Simulation summary

Formula	Space group	Case	Functional	Nearest-neighbor As-Se distance (charge state +2) [Å]	As off-site displacement, q = +2 [Å]
ordered Mg0.25Zn0.75Se	P-43m	As on the Se site, alloy with ordered site occupancies	r2SCAN	2.47	1.00